Simulation summary

At the DFT (LDA) level, Cu4P3S4 in P-1 (-1.6% biaxial strain in the (001) plane) shows a theoretical direct gap E_g,dir of 1.197 eV.